First-principles data

Crystal	System	Theory	r(B–C) for the bond made in the reaction [Å]	Mayer bond order of the B–C bond formed in the reaction
reactant complex of the gas-phase ligand exchange SiH(CH3)2(N(CH3)2) + BH3 → SiH2(CH3)(N(CH3)2) + BH2CH3	spin singlet	ωB97X-D3(BJ)	3.30	0.00